DFT results

Crystal; Space group; System; Method; Remark; Result
Mo3Sb; Pm-3n; -; DFT-PBEsol; -; volume per atom 16.2 A^3/atom
Ga6S2OSe6; Imm2; on the lattice of Al6S2OSe6; hybrid DFT (HSE06); -; "average distance from each atom to its closest neighbor 2.214 Å; d_avg (Ga site to first-shell neighbours) 2.317 Å"
Pt3Ni5; P4/mmm; -; BEEF-vdW; -; total magnetic moment per atom 0.55 Bohr magnetons per atom
AgRhSi2; P2_1/m; -; hybrid DFT (HSE06); doubtful; formation energy from the elements -0.33 eV atom⁻¹
MgLaYO4; Aem2; -; DFT-PBEsol; -; volume per atom 12.8 A^3/atom
GdCoIn5; P4/mmm; -; PET-OMat-S (machine-learned potential); -; lowest zone-centre optic mode frequency (negative when imaginary) 64.17 cm⁻¹
CuTlSeS; P-4; -; DFT (r2SCAN); -; computed band gap E_g 0.00 eV
VZnGa; P6_3/mmc; P = 6 GPa; hybrid DFT (HSE06); -; computed band gap E_g 0.00 eV
Co2NiAl; Fm-3m; -1.6% uniaxial strain along [111]; DFT-PBEsol; -; "orbital moment m_orb of the most strongly magnetic element 0.032 Bohr magnetons; energy relative to the unstrained structure 3.799 meV per atom; uniaxial stress σ (positive in tension) -6.840 GPa"
W3Pt; Pm-3n; -; PET-OMat-S (machine-learned potential); -; formation energy from the elements 0.02 eV atom⁻¹
PtCu3; P4/nmm; (001) biaxial strain, ε = -1.2%; DFT (LDA); -; electronic density of states near the Fermi level (within about 0.2 eV) 0.509 states/eV per atom
Ta3Ir2PdGaAlIn; Pm; ε_[001] = -0.75%, uniaxial; DFT (r2SCAN); -; "unit-cell parameter a 7.561 Å; cell parameter along the b axis 2.933 Å; unit cell dimension c 7.529 Å; crystallographic density D_x 14.23 g cm⁻³; average distance from each atom to its closest neighbor 2.658 Å; minimum first-shell coordination distance d_min of In 2.702 Å"
UZn2P2O10; C2/m; -; DFT (r2SCAN); without LO-TO splitting; highest-frequency Γ mode without LO–TO splitting 1103 cm⁻¹
Y3Cr5O12; Ia-3d; -; DFT (r2SCAN); -; lowest zone-centre optic mode frequency (negative when imaginary) -420.7 cm⁻¹
Ti2Pd2GaSb; Ama2; P = 2.5 GPa; DFT (r2SCAN); -; volume per atom 18.2 A^3/atom
Mg2Sc3MnS8; R-3m; -; DFT (r2SCAN); -; "electronic density of states near the Fermi level (within about 0.4 eV) 0.142 states/eV per atom; spin polarisation near the Fermi level 99.97 %; maximum local spin moment 3.757 Bohr magnetons"
Li5Al2; C2/c; -; PET-OMAD-S (machine-learned potential); -; volume per atom 16.7 A^3/atom
antimony sulfide (Sb2S3); -; two-dimensional crystal, in the unit cell of Sb2Se3; DFT (r2SCAN); -; IP 5.71 eV
CoGaGe; Pnma; -1.5% biaxial strain in the (001) plane; MACE-MPA-0 (machine-learned potential); -; volume per atom 14.5 A^3/atom
Li2SrAsP; I4mm; -; PET-MAD-S 1.6 (machine-learned potential); -; lowest zone-centre optic mode frequency (negative when imaginary) 116.6 cm⁻¹
ordered Ba0.5Ca0.5Al2O4; Pm; (100) biaxial strain, ε = -1.5%; HSE06+BSE; -; "binding energy of the lowest zero-momentum exciton 0.826 eV; optical gap (lowest bright exciton) 5.427 eV; R(589 nm) 9.475 %; refractive index at 589 nm 1.889"
YReNi4; F-43m; -; PET-OMat-S (machine-learned potential); -; formation energy from the elements -0.01 eV atom⁻¹
ordered Cs0.5Rb1.5Cd2OS2; P1; in the unit cell of CsRb3Cd4O2Se4; DFT-PBEsol; -; hole effective mass (harmonic mean over directions) 0.798 m₀
ordered In0.75Ga0.25As0.75Sb0.25; Amm2; -; r2SCAN+SOC; -; volume per atom 28.6 A^3/atom